Compound  Space group  System  experiment  Theory  Formation enthalpy [eV/atom]
KCu2SiS4  Pbcm  -  -  r2SCAN  -0.73
FeAlCrO4  P4122  -  -  r2SCAN  -2.40
monoclinic AuAg2Ti  P2/m, #10  -  -  r2SCAN  -0.19
monoclinic IrYO4  P21/c, #14  -  -  r2SCAN  -2.11
tetragonal Sc3Y4S8  I4/mmm, #139  -  -  PBEsol  -2.10
orthorhombic Rh5Ge2Bi  Pbam, #55  -  -  r2SCAN+rVV10  -0.25
orthorhombic InAuBaS3  Cmcm, #63  -  -  r2SCAN+rVV10  -1.07
Y7Bi3Te6  P-31m  -  -  r2SCAN+rVV10  -1.47
orthorhombic Cu2Ni10Y5  Imm2, #44  non-spin-polarized  -  r2SCAN  -0.31
YMoO3  Pnma  -  -  r2SCAN+U+rVV10  -2.98
orthorhombic RuTi3O8  Immm, #71  -  -  r2SCAN  -2.75
tetragonal ZnMgSe2  P-4m2, #115  -  -  r2SCAN  -1.15
trigonal W4Ta3C3  P-3m1, #164  -  -  r2SCAN  -0.15
orthorhombic ZnGeSe3  P2221, #17  -  -  r2SCAN+rVV10  -0.51
rhombohedral Ta4Li2O11  R-3c, #167  -  -  r2SCANh  -3.00
monoclinic Nb6Sr2BaF20  C2/c, #15  -  -  r2SCAN  -3.33
rhombohedral Hf15Sc13N29  R3m, #160  -  -  r2SCAN+rVV10  -2.14
rhombohedral InS (indium(II) sulfide)  R3m, #160  -  InS (Pnnm): formation enthalpy -138.1 kJ/mol (298.15 K)  r2SCAN+rVV10  -0.69
monoclinic Sn2InSe2Br  P21/m, #11  -  -  r2SCAN+rVV10  -0.55
trigonal AlSbTe3  P-3m1, #164  -  -  rev-vdW-DF2  -0.21
monoclinic TiZrBa2S6  Cm, #8  -  -  r2SCAN+rVV10  -2.03
MgInF3  Pm-3m  -  -  r2SCAN  -2.96
Li3Cu  Fm-3m  -  -  PBEsol  0.05
monoclinic Y5Ge4Se14  C2/m, #12  -  -  r2SCAN+rVV10  -1.24